Simulation summary

| Crystal | Space group | Method | Remark | Result |
|---|---|---|---|---|
| Cs2PbCl5Br | I4mm | PBEsol | - | G_VRH 5.81 GPa; Young's modulus (Voigt–Reuss–Hill average) 14.78 GPa; elastic constant C11 19.08 GPa; elastic constant C12 5.22 GPa; elastic constant C13 8.15 GPa |
| MnCo5As | P4/mmm | PBEsol | doubtful | G_VRH 111.8 GPa; Young's modulus (Voigt–Reuss–Hill average) 286.1 GPa; elastic constant C11 329.5 GPa; elastic constant C12 128.4 GPa; elastic constant C13 185.4 GPa; elastic constant C33 289.3 GPa |
| La2Pd3 | Immm | MACE-MPA-0 (machine-learned potential) | - | G_VRH 9.24 GPa; Young's modulus (Voigt–Reuss–Hill average) 26.41 GPa; ν (Hill average) 0.428; polycrystalline longitudinal sound velocity 2.942 km/s; transverse sound velocity v_t of the polycrystalline aggregate 1.041 km/s; Debye temperature from elastic wave velocities 123.4 K |
| NaIrSe2 | R3m | PET-MAD-S 1.6 (machine-learned potential) | - | G_VRH 24.02 GPa; Young's modulus (Voigt–Reuss–Hill average) 63.74 GPa; elastic constant C11 130.8 GPa; elastic constant C12 47.68 GPa; elastic constant C13 35.24 GPa; elastic constant C33 76.69 GPa |
| Zn8S6SeTe | R3m | PET-OMat-S (machine-learned potential) | - | G_VRH 29.54 GPa; Young's modulus (Voigt–Reuss–Hill average) 76.41 GPa; elastic constant C11 105.7 GPa; elastic constant C12 39.26 GPa; elastic constant C13 36.00 GPa; elastic constant C33 120.9 GPa |
| CsBaSb | P4/nmm | PBEsol | - | G_VRH 6.37 GPa; Young's modulus (Voigt–Reuss–Hill average) 16.88 GPa; elastic constant C11 25.03 GPa; elastic constant C12 14.48 GPa; elastic constant C13 9.77 GPa |
| YHfZr2 | P4/mmm | PET-OMat-S (machine-learned potential) | - | G_VRH 29.87 GPa; Young's modulus (Voigt–Reuss–Hill average) 78.33 GPa; elastic constant C11 100.2 GPa; elastic constant C12 53.88 GPa; elastic constant C13 54.58 GPa; elastic constant C33 96.25 GPa |
| In2Ga2Te5Se | Cm | PET-OMat-S+D3(BJ) (machine-learned potential) | - | G_VRH 8.63 GPa; Young's modulus (Voigt–Reuss–Hill average) 23.45 GPa; maximum zone-centre phonon frequency ω_max of the modelled cell 225.2 cm⁻¹; energy of mixing ΔE_mix (reference states: InGaSe3 and InGaTe3, both in space group Cmc21) 14.19 meV/atom; ν (Hill average) 0.358 |